Calculated properties

formula  symmetry  system  method  remark  result
hafnium zirconate (HfZrO4)  Pc  Sc-H pair (Sc_{Hf}–H_{i}), polar orthorhombic phase, Hf and Zr in alternate (001) planes, charge -1, spin 1/2, about C1 symmetry, nucleus: H with 1 O at 1.00 Å, 1 Sc at 2.36 Å and 1 Hf at 2.42 Å, part of the defect, 2.6 Å from the atom with the most spin  HSE06  this charge is never the stable one  ¹H isotropic hyperfine coupling constant 5.16 MHz; electron–nuclear dipolar coupling A_dip of ¹H (A∥ = A_iso + 2A_dip) 17.1 MHz; Voronoi atomic spin population ρ 0.195 electrons; PAW-sphere s spin population of the atom 0.003 electrons; local p-channel spin population (PAW-sphere projection) 0.012 electrons
second transition state in the aqueous cleavage of the Si-O bond of Si(CF3)(OH)2-OSiH3 (a cluster model of a low-k film or a silane's monolayer) by H3PO4  -  3 further explicit waters, etchant at 1 mol/L, associative path; at this point: H transfer  B3LYP-D4/C-PCM  -  Si-O bond distance (bond to the leaving group) 1.836 Å; magnitude of the imaginary wavenumber 586 cm⁻¹
the aqueous cleavage of the Si-N bond of Si(NHSiH3)2(OH)-NHSiH3 (a cluster model of silicon nitride) by HO2⁻ (keeping its O-O bond)  -  3 further explicit waters, etchant at 1 mol/L, associative path  PBE0-D3(BJ)/SMD//B3LYP-D4  this method missed its lab check; ωB97M-V's Si-N barriers are far below those from measured etch rates  maximum Gibbs energy rise from the reactants or any minimum to a later transition state at 25 °C 58.0 kJ mol⁻¹; log10 k (Eyring, per bond, k in s⁻¹, 25 °C, 1 M etchant) 2.6
zinc-blende GaSb  F-43m  Ga on Sb's site next to interstitial H, charge -1, atom: Ga with 1 H at 1.71 Å and 3 Ga at 2.42 Å, part of the defect  r2SCAN  -  ground-state partial charge on gallium from Bader analysis 0.20 e; change in Ga Bader charge relative to the perfect crystal -0.11 e
non-crystalline Ga-Zn oxide of metal composition Ga:Zn = 1:5  -  Zn atom (bonded to 3 O and 1 H; to 4 O without the defect; 1.90 Å from the defect) at an O vacancy holding two H (charge +2; as one H on metal and a hydroxyl; the missing O was bonded to 2 Ga and 1 Zn; nearest metals Ga at 1.7 Å, Zn at 2.0 Å, Ga at 2.9 Å, Zn at 3.0 Å and Ga at 3.3 Å)  LAK on r²SCAN geometries  such values missed their lab check; a learned potential made the glass  C_Q (e²qQ/h) of ⁶⁷Zn 27.6 MHz
fluorinated monoclinic HfO2(001) surface with 7.6 bridging F atoms per nm²  -  C atom (bonded to 3 H and C; C-C 1.54 Å) of intact adsorbed ZnEt2, θ = 0.95 nm⁻²  PBEsol ΔSCF on r²SCAN+rVV10 geometries  its lab check passed, but had no case like this; one of several forms of this termination; the surface is metastable, as it has a lower form  E_B(C 1s) (adsorbate-free surface E_vac = 0, calibrated to one experimental line) 289.89 eV
Ru(EtCp)2 adsorbed on Ru(10-15) precovered with 1.2 (EtCp) per nm²  -  slab cell with a surface area of 1.69 nm²  RPBE//rev-vdW-DF2  the same calculation in rev-vdW-DF2 missed its lab check on clean surfaces; an adsorbate's ring lies on the surface, and has nearly left its metal; an adsorbed state may be short-lived  adsorbate binding energy (negative = attractive) 0.33 eV; adsorption energy relative to that on the clean surface (positive = destabilized) 0.04 eV
a-InGaZnO (In:Ga:Zn = 2:3:1)  -  O atom (bonded to 1 In and 3 Ga; 3.46 Å from the defect) at an O vacancy (charge +2; the missing O was bonded to 1 In, 2 Ga and 1 Zn; nearest metals Zn at 2.2 Å, Ga at 2.3 Å, Ga at 2.3 Å, In at 2.5 Å and Ga at 3.3 Å)  r2SCAN  such values missed their lab check; a learned potential made the glass; includes a lasting rearrangement of the glass  C_Q(¹⁷O) 3.48 MHz; η_Q 0.79
regular Si-Si bond with added H and F near the interface of SiO2 on Si(001) (model 3)  -  d_int = 1.6 Å (in Si, from interface #1)  HSE06  one site in one model; the defect moves or rebonds away from this site; its depth differs with its charge; this method missed its lab check  isotropic HFCC (29Si) of the atom with the largest spin population, charge state +1 -250.4 MHz
CuAl2  I4/mcm  S at a vacancy of Al near Al on Cu's site  r2SCAN  -  distance from the S defect atom to the nearest Al site of the perfect lattice 1.17 Å
polar orthorhombic Hf0.75Zr0.25O2 (space group 29) with a cation-site Ge fraction of 3.12%  -  zero stress, one Hf23Zr8GeO64 special quasirandom structure (SQS)  r²SCAN+rVV10  not checked against measurements  calculated band-gap energy (counting any defect levels) 4.47 eV
orthorhombic diantimony triselenide  Pnma  substitutional Cr impurity at the Sb site (Cr_{Sb}), Wyckoff position 4c, coordinated by 5 Se at an average distance of 2.84 Å  HSE06  this charge state isn't settled  shortest Cr–Se separation, defect charge 0 2.42 Å; displacement of Cr from the lattice site in charge state 0 0.36 Å; shortest Cr–Se separation, defect charge -1 2.63 Å; displacement of Cr from the lattice site in charge state -1 0.29 Å
Ga7AlAs8  F-43m  Sb on Ga's site, an ordered alloy, on the 4a site with 4 As neighbours at a mean 2.46 Å  r²SCAN with HSE06 band edges  -  ZPL (e⁻ capture at q = +2) 0.77 eV; reorganization energy for electron capture by the q = +2 defect 0.20 eV; ⟨ħω⟩ (e⁻ capture, initial q = +2) 21 meV; lower-bound Huang-Rhys factor for capture of an electron by the defect with charge +2 9.3; classical electron capture barrier for charge state +2 0.42 eV; emission bandwidth at room temperature for electron capture by a center of charge +2 0.24 eV
amorphous SiO2 surface model (OH coverage = 4.1 nm⁻²)  -  band of the bend of CH bonded to two C and Ru (mixed with the C-C stretch of CH bonded to two C and Ru; the 2nd highest in wavenumber of 4 such; 2 modes per cell) at the reacting site before the step O-H* + O-Ru(C5H5)* → (O)2Ru* + CpH (earlier: RuCp2 binds at O-H and loses Cp as CpH), 1.5 nm² per periodic cell  r²SCAN+rVV10  such values missed their lab check in r2SCAN+rVV10; one small patch, and a learned potential made the glass  ω_harm (lowest mode of the band) 1060 cm⁻¹; max. harmonic freq. in the band 1069 cm⁻¹
non-crystalline In-Ga oxide of metal composition In:Ga = 1:2  -  O atom (bonded to 1 In and 2 Ga; 3.34 Å from the defect) at an O vacancy holding one H (charge +1; as H on metal; the missing O was bonded to 1 In and 3 Ga; nearest metals Ga at 1.9 Å, Ga at 1.9 Å, Ga at 2.4 Å, In at 2.7 Å and Ga at 3.2 Å)  HSE06 on r²SCAN geometries  such values missed their lab check; a learned potential made the glass  C_Q(¹⁷O) 5.25 MHz
amorphous In-Ga oxide (In:Ga = 3:1)  -  In atom (bonded to 4 O; 2.97 Å from the defect) at an O vacancy (charge +2; the missing O was bonded to 2 In and 1 Ga; nearest metals Ga at 2.0 Å, In at 2.5 Å, In at 3.0 Å, In at 3.2 Å and Ga at 3.4 Å)  r2SCAN  such values missed their lab check, which had only other elements; a learned potential made the glass; includes a lasting rearrangement of the glass  ¹¹⁵In nuclear quadrupole coupling constant (C_Q) -243 MHz; η_Q 0.48